SrCaNI (P-6m2), P3m1 order with 100% unlike pairs
functional: PET-OMat-S (machine-learned potential)
E − E(P63mc ordering): 0.374 meV/atom

GaAl2Sb3 (P3m1), P3m1 order with 33% unlike pairs
functional: r2SCAN meta-GGA
E − E(P63mc ordering): -0.074 meV/atom